| formula | case | method | remark | result |
|---|---|---|---|---|
| non-crystalline La2Si2O7 | reaction Si-O + H2 → Si-H + H-O of one molecule with one Si-O bond, molecule placed beside a representative 1.63 Å Si–O bond prior to reaction, attacked Si with 4 O neighbours, leaving O with 1 Si and 2 La at 103°, 134° to the bond | r2SCAN+rVV10 | a learned potential made the glass; other bonds change too | Bader charge on the attacked Si atom 3.21 e; Bader charge of the leaving oxygen -1.54 e; AIM charge on the attacking hydrogen atom from the reactant molecule -0.03 e; Bader charge q(H) of the transferred atom 0.00 e |
| (101)-oriented alpha-cristobalite SiO2 with 4.9 Q3 Si-OH surface sites per nm² | band of the C-C stretch of CH3 bonded to C (mixed with the rock of CH3 bonded to C; one mode per cell) at the reacting site before the step O-Ru(EtCp)* + N2H4 → O-Ru(NHNH2)* + EtCpH (earlier: Ru(EtCp)(dmpd) binds at O-H and loses dmpd as Hdmpd; dmpd = 2,4-dimethylpentadienyl), slab model with a cell area of 1.6 nm² | rev-vdW-DF2 | such values missed their lab check in r2SCAN+rVV10 | ν̃_harm 965 cm-1 |